First-principles data

| Compound | Symmetry | System | Theory | Formation energy [eV] |
|---|---|---|---|---|
| Ni2RuW | P4/mmm | neutral Ni_{Ru} defect, 32-atom supercell, referenced to the pure elements | PET-OMat-S (machine-learned potential) | 0.29 |